Simulation summary

Q: What does r²SCAN+rVV10 give for the reaction Si2H6(g) → SiH3* + SiH3* (dissociative adsorption; SiH3 goes to the In atom and SiH3 to the P atom) at two bonded surface atoms (bare In and bare P) on bare A face of InP(111) reconstructed with 2×2 periodicity (cell cross-section 1.80 nm² parallel to the surface)?
A: The d(Si–In) at the TS (bond formed) is 2.98 Å, the d(Si–P) at the TS (bond formed) is 2.49 Å, the TS bond length of the Si–Si bond that is cleaved is 2.59 Å and the lower bound on the TS imaginary frequency is 260 1/cm.